MgTiAu4 intermetallic (Cmmm, no. 65) / r2SCAN / formation energy -0.52 eV/atom
WRh2Ni intermetallic (I4/mmm, no. 139) / HSE06 / lowest optical phonon at the zone centre (negative if imaginary) 141.6 cm⁻¹
FeScF6 (iron scandium fluoride) (R-3, no. 148), fixed FeAuF6 cell / MACE-MPA-0 (machine-learned potential) (remark: without LO-TO splitting) / highest zone-center phonon frequency 597 cm-1
ordered GeS0.25Se1.75 (P3m1, no. 156) / rVV10 / bulk modulus 36 GPa
CsRbK2ZnAs2 (R3m, no. 160) / PET-OMat-S (machine-learned potential) / volume 41.6 Å³/atom
Nb2PtAu intermetallic (Cmmm, no. 65) / r2SCAN / formation energy -0.41 eV/atom
LiO2Cl (Cmcm, no. 63) / HSE06+D3 / lowest optical phonon at the zone centre (negative if imaginary) 51.30 cm⁻¹
LiBa4CuC2O10 (I-42m, no. 121), +0.75% strain applied along the [100] axis / PBEsol / energy relative to the unstrained cell 0.292 meV/atom / uniaxial stress, positive in tension 0.907 GPa
CoAu2CuSn2 intermetallic (Immm, no. 71), +0.75% strain applied along the [100] axis / PBEsol (remark: not the ground state) / lowest optical phonon at the zone centre (negative if imaginary) 55.19 cm⁻¹
ordered Mg0.75Zn0.25O (P3m1, no. 156), +1% strain applied along the [0001] axis / BLYP / volume 12.7 Å³/atom
lead metaantimonate (C2/m, no. 12) / HSEsol / lowest optical phonon at the zone centre (negative if imaginary) 38.60 cm⁻¹
ordered Mg0.25Cd0.75O (Pmmm, no. 47) / HSE06 / theoretical smallest direct gap 1.371 eV